First-principles data

Q: What does harmonic transition-state theory on rev-vdW-DF2 give for the CH3CNC* + O* → CH2CNC* + OH* step on the (0001) surface of Ru (remark: this method missed its lab check on barriers)?
A: The log10(k$_f$/s⁻¹) at 200 °C, per site at unit coverages is -0.9, the log10(k$_f$/s⁻¹) at 300 °C, per site at unit coverages is 1.5, the log10(k$_f$/s⁻¹) at 400 °C, per site at unit coverages is 3.1 and the log10 k$_b$ (s⁻¹ per site, unit coverages) at 300 °C is 5.7.